Task: estimate the r2SCAN result for BaYPt₂P₂ (space group #164).
Answer: E_form -1.4 eV atom⁻¹

Task: estimate the PBEsol+DMFT result for RuAl2 (space group I4/mmm).
Answer: largest local d moment surviving at long times in the paramagnet 0.074 μ_B and max. d-shell μ_inst 1.382 μ_B